compound	space group	system	method	γ_surf [J m-2]
Y₄In₂O (001) surface	I4/mmm	Y-terminated, with In beneath	DFT (r2SCAN)	0.8